Simulation summary

crystal, case, functional, result
"CNH₂* on TiSi₂(131) (C54 phase, Si/Ti termination, cell with a < b < c)", -, rev-vdW-DF2, nearest surface Si distance from adsorbate C 1.84 angstrom; nearest surface Ti distance from adsorbate C 2.03 angstrom; nearest surface Ti distance from adsorbate N 2.20 angstrom; C–N bond distance in the adsorbate 1.42 angstrom; N–H bond distance in the adsorbate 1.02 angstrom
Ni/Si-terminated NiSi(111) with adsorbed C₂H₂, -, rev-vdW-DF2, nearest surface Si distance from adsorbate C 1.87 angstrom; nearest surface Ni distance from adsorbate C 2.14 angstrom; C–H bond distance in the adsorbate 1.10 angstrom; intra-adsorbate C–C bond length 1.40 angstrom
CH₃CCH adsorbate on the silicon-terminated (112) face of tetragonal-phase MoSi₂, -, rev-vdW-DF2, nearest surface Si distance from adsorbate C 1.85 angstrom; nearest surface Mo distance from adsorbate C 2.41 angstrom; C–H bond distance in the adsorbate 1.10 angstrom; longest carbon-carbon bond length in the adsorbate 1.51 angstrom
Ni(iPr-dad)2 adsorbed on Si-terminated NiSi2(111), "iPr-dad: 1,4-diisopropyl-1,4-diazabutadiene", rev-vdW-DF2, nearest surface Si distance from adsorbate C 2.28 angstrom; longest carbon-carbon bond length in the adsorbate 1.53 angstrom; maximum Ni–N bond distance in the adsorbate 1.95 angstrom; maximum C–N bond distance in the adsorbate 1.47 angstrom